Computed values

AcCuTeO6 (11-20) (P312, No. 149), 7.8 Å thick film / HSE06 hybrid DFT (remark: doubtful) / work function Φ: 6.3 eV
HfSe2 (C2/m, No. 12) / rVV10 (remark: doubtful) / CBM effective mass: 0.42 m0
MgZr3N (Pmmm, No. 47) / r2SCAN meta-GGA / lattice parameter a: 3.330 Å / length of lattice vector b: 4.427 Å / lattice parameter c: 6.488 Å
ZrNi4In (F-43m, No. 216), Sn incorporated on the In sublattice (Sn_In), 12.5% Sn doping / r2SCAN meta-GGA / lattice parameter a: 6.862 Å / ⟨d⟩ from the doped site to its 16 NNs: 2.881 Å / relative variation of the volume per atom: 0.032 %
MgZnSn3O8 (Cm), neutral O vacancy (site 1 of 6), 26-atom cell, from the pure elements / HSE06 hybrid DFT (remark: doubtful: it includes the strain energy of another functional's geometry) / defect formation energy: 4.2 eV
Pb2Bi2AsPO10 (P1, No. 1) / DFT (PBEsol) / low-frequency dielectric constant: 22
SrCoGa5 (P4/mmm, No. 123), Hf incorporated on the Sr sublattice (Hf_Sr), substituted fraction x = 1/4 / r2SCAN meta-GGA / lattice parameter a: 4.233 Å / lattice parameter c: 6.879 Å / ⟨d⟩ from the doped site to its 12 NNs: 2.928 Å / relative variation of the volume per atom: -4.516 %
CaRuBi2O8 (P2/m), neutral Bi vacancy, 24-atom cell, from the pure elements / MACE-MPA-0 (machine-learned potential) (remark: doubtful) / defect formation energy: 5.7 eV
Mg3Sn5O8 (P4mm, No. 99) / r2SCAN meta-GGA / calculated largest gap near E_F: 1.330 eV / calculated energy gap between occupied and unoccupied states: 1.330 eV
4H-GeC (P6_3mc, No. 186) / HSE06 hybrid DFT / lattice parameter a: 3.221 Å / lattice parameter c: 10.55 Å / ρ_calc: 5.930 g/cm^3 / mean distance to the closest neighbouring atom: 1.973 Å / mean separation ⟨d⟩ between germanium and its 4 closest neighbors: 1.974 Å
Ti4AuInC2 (11-20) (P-6m2, No. 187), 6.1 Å thick film / r2SCAN meta-GGA / mean density of states in a window of roughly ±0.2 eV centred on E_F: 0.601 states/eV per atom
Sc6Sb5Te (010) (C2/m, No. 12), 18.5 Å thick film / vdW-DF3-opt1 / mean density of states in a window of roughly ±0.2 eV centred on E_F: 0.407 states/eV per atom
ThSiSe (I4/mmm, No. 139), neutral Se-site vacancy (V_Se), 30-site supercell, all Δμ = 0 relative to the elemental phases / r2SCAN meta-GGA / defect formation energy: 4.3 eV
D024 TiPd3 (P63/mmc), Gd substituting for Ti (site 2 of 2), 1 in 12 / r2SCAN meta-GGA (remark: doubtful: the average over energy may be far from the value at the Fermi level itself, and can even change the other way) / mean density of states in a window of roughly ±0.4 eV centred on E_F: 0.326 states/eV per atom
CuAgMnSiS4 (I-4, No. 82) / SevenNet-0 (machine-learned potential) / volume: 20 Å3/atom
cubic BaZrO3 (Pm-3m, No. 221), Co incorporated on the Zr sublattice (Co_Zr), substituted fraction x = 1/8 / DFT (PBEsol) (remark: doubtful) / total spin magnetic moment of the cell: 1 μ_B / max. atomic spin moment m_s: 0.751 μ_B
Ru3Ir2Co (P-3m1), (10-10) surface, 6.9 Å film / BEEF-vdW (remark: doubtful) / work function Φ: 5.1 eV
L12 TaRh3 (Pm-3m), Mo substituting for Rh, 1 in 24 / HSE06 hybrid DFT (remark: doubtful: it includes the strain energy of another functional's geometry) / substitutional energy: 1.5 eV
Ca2Mg4Zn (0001) (R-3m, No. 166), 22.2 Å thick film / PBEsol+D3(BJ) (remark: doubtful: it includes the strain energy of another functional's geometry) / surface energy γ: 0.9 J/m^2
Sc2Rh5CuB2 (P4/mbm, No. 127), Li incorporated on the Cu sublattice (Li_Cu), substituted fraction x = 1/4 / r2SCAN+rVV10 / substitutional energy: -0.2 eV
BN (P-6m2, No. 187), Au incorporated on the B sublattice (Au_B) (site 1 of 2), 12.5% Au doping / LDA (VWN) (remark: doubtful) / total spin magnetic moment of the cell: 0.389 μ_B / max. atomic spin moment m_s: 0.063 μ_B
In3Ga2AlSb6 (P-4m2, No. 115), Pb incorporated on the In sublattice (Pb_In) (site 2 of 2), substituted fraction x = 1/6 / HSE06 hybrid DFT / calculated energy gap between occupied and unoccupied states: 0.000 eV
ordered In0.5Ga0.5MnO3 (R3, No. 146) / HISS (remark: doubtful) / calculated largest gap near E_F: 1.948 eV
VTa2NbC4 (R-3m, No. 166), W incorporated on the Nb sublattice (W_Nb), substituted fraction x = 1/4 / SG4 / mean density of states in a window of roughly ±0.4 eV centred on E_F: 0.377 states/eV per atom